Simulation summary

With r2SCAN, we obtain for Zn<sub>3</sub>MgFr<sub>2</sub>F<sub>12</sub> (space group R-3m, rhombohedral) a mean Bader basin volume V<sub>Bader</sub> of Fr of 39.8 Å^3, a mean Bader basin volume V<sub>Bader</sub> of Mg of 4.5 Å^3, a mean Bader basin volume V<sub>Bader</sub> of Zn of 7.5 Å^3 and a mean Bader basin volume V<sub>Bader</sub> of F of 14.2 Å^3.
Calculations on Pd<sub>4</sub>Ti<sub>3</sub>As<sub>4</sub> (space group I-42m, tetragonal) with r2SCAN yield an electron occupation of the 3d subshell per titanium atom of 2.8, a DOS-weighted average of E − E<sub>VBM</sub> over occupied Ti 3d states of -2.10 eV, an electron occupation of the 4d subshell per palladium atom of 9.1, a DOS-weighted average of E − E<sub>VBM</sub> over occupied Pd 4d states of -4.04 eV, an electron occupation of the 4s subshell per arsenic atom of 1.6 and a DOS-weighted average of E − E<sub>VBM</sub> over occupied As 4s states of -11.28 eV.
Calculations on Zn<sub>3</sub>ScLa<sub>2</sub> (space group P6<sub>3</sub>/mmc, hexagonal) with r2SCAN yield a ρλ along the worst axis of 22.4 ×10⁻¹⁶ Ω m².
With r2SCAN, we obtain for InPt<sub>4</sub>B (space group C2/c, monoclinic) an electron occupation of the 5d subshell per platinum atom of 9.0, a Pt 5d-band center vs. E<sub>F</sub> (occupied states) of -3.42 eV, an electron occupation of the 5s subshell per indium atom of 1.1, an In 5s-band center vs. E<sub>F</sub> (occupied states) of -6.85 eV, an electron occupation of the 5p subshell per indium atom of 2.1 and an In 5p-band center vs. E<sub>F</sub> (occupied states) of -4.37 eV.
Calculations on SnNaSbTe<sub>3</sub> (space group P3m1, trigonal) with r2SCAN+rVV10 yield a V<sub>zz</sub>(Na) of -0.121 ×10²¹ V/m², a η<sub>Q</sub>(Na) of 0.00, a Na quadrupolar coupling magnitude of 0.303 MHz, a highest Na NQR frequency of 0.152 MHz, a V<sub>zz</sub>(Sn) of -1.49 ×10²¹ V/m² and a η<sub>Q</sub>(Sn) of 0.00.
With r2SCAN, we obtain for CaAu3Ge (space group I4mm) an ε<sub>2</sub>^inter(3 eV) of 6.8 and an ε<sub>2</sub>^inter(5 eV) of 5.8.
Calculations on Rb2NiPt2S4 (space group Fmmm) with r2SCAN+rVV10 yield a cohesive energy E<sub>c</sub> including the spin-orbit interaction of 4.16 eV/atom.
With r2SCAN+rVV10, we obtain for TmCaNaBr<sub>6</sub> (space group P-31c, trigonal) a formation enthalpy of -2.11 eV/atom.
With r2SCAN+rVV10, we obtain for ReK<sub>2</sub>I<sub>6</sub> (space group P2<sub>1</sub>/c, monoclinic) an avg. spin mag. moment per Re (own + induced) of 3 μ_B.
Calculations on C12H6Br4 (space group C2/c) with r2SCAN+rVV10 shifted to the HSE06 gap yield a RI at 589 nm (along b) of 1.66, a n<sub>a</sub>(589 nm) of 2.09 and an index of refraction at 589 nm for light polarized perpendicular to the ab-plane of 2.09.
With r2SCAN+rVV10, we obtain for ZrPa<sub>2</sub>Na<sub>2</sub>Se<sub>6</sub> (space group C2/m, monoclinic) a formation enthalpy of -1.53 eV/atom.
With r2SCAN, we obtain for AlAu<sub>5</sub>Mg<sub>4</sub> (space group P4/mmm, tetragonal) an unscreened plasma energy of the conduction electrons of 8.15 eV, an unscreened plasma energy (minimum over polarisation directions) of 7.27 eV, an energy of the lowest plasmon mode of 14.38 eV, a plasmonic figure of merit −ε′/ε″ at 633 nm of 1.9, a fraction of incident sunlight absorbed by an opaque specimen of 15 % and a daylight transmission at 10 nm thickness of 21 %.
Calculations on VBaRbS<sub>4</sub> (space group P2<sub>1</sub>/m, monoclinic) with r2SCAN+rVV10 yield an electron effective mass along b of 1.5 m_0, an effective mass of electrons at an angle of 13° to [101] of 3.9 m_0 and an effective mass of electrons at an angle of 7° to [10−1] of 4.7 m_0.
With r2SCAN, we obtain for KAgPtF6 (space group P-31c) an atomic volume of 15.1 Å^3/atom.
Calculations on Ga<sub>4</sub>YLa<sub>2</sub> (space group Immm, orthorhombic) with r2SCAN yield a mean Bader basin volume V<sub>Bader</sub> of La of 26.9 Å^3, a mean Bader basin volume V<sub>Bader</sub> of Y of 18.1 Å^3 and a mean Bader basin volume V<sub>Bader</sub> of Ga of 25.9 Å^3.
With GW (G0W0 from r2SCAN), we obtain for monoclinic HfO<sub>2</sub> (space group P2<sub>1</sub>/c, monoclinic) a calculated band gap of 6.19 eV. As measured, it has a band gap of 6.0 eV (monoclinic, approximate).
With r2SCAN+U+rVV10, we obtain for TlVBr4 (space group C2/m) a V magnetic moment of 1.88 μ_B.
With r2SCAN, we obtain for RuMnTaHf (space group P4mm, tetragonal) a real part of the dielectric constant at a wavelength of 633 nm of 18 and an imaginary part of the dielectric function at 633 nm of 27.
Calculations on Mn<sub>3</sub>Tl<sub>2</sub>Te<sub>6</sub> (space group C2/m, monoclinic) with r2SCAN+rVV10 yield a ρλ along the worst axis of 35.4 ×10⁻¹⁶ Ω m² and a transport spin polarization P<sub>t</sub> of 79 %.
Calculations on Rh<sub>2</sub>La<sub>2</sub>Ge (space group C2/c, monoclinic) with r2SCAN yield a stiffness matrix element C<sub>44</sub> of 21.9 GPa, a stiffness matrix element C<sub>55</sub> of 28.2 GPa, a stiffness matrix element C<sub>66</sub> of 34.1 GPa, a stiffness matrix element C<sub>15</sub> of -6.3 GPa, a stiffness matrix element C<sub>25</sub> of 12.4 GPa and a stiffness matrix element C<sub>35</sub> of -3.1 GPa.
With r2SCAN, we obtain for Bi3In5O12 (space group Ia-3d) an avg. Bader charge (Bi) of 1.98 e, an avg. Bader charge (In) of 1.88 e and an avg. Bader charge (O) of -1.28 e.
With r2SCAN, we obtain for Sn<sub>4</sub>CoMn (space group I422, tetragonal) a calculated band gap of 0.00 eV.
Calculations on Na2PuF6 (space group Immm) with r2SCAN yield a formation enthalpy of -3.55 eV/atom.
With r2SCAN, we obtain for AlFe<sub>4</sub>Ti<sub>3</sub> (space group P4/mmm, tetragonal) (remark: metallic, and in good metals electrons carry most of the heat) a B/G of 1.79, a longitudinal wave speed c<sub>L</sub> of 7.33 km s⁻¹, a transverse speed of sound of 4.15 km s⁻¹, a mean sound velocity v<sub>m</sub> of 4.61 km s⁻¹, a θ<sub>D</sub> of 594 K and a minimum lattice thermal conductivity of 1.6 W/m-K.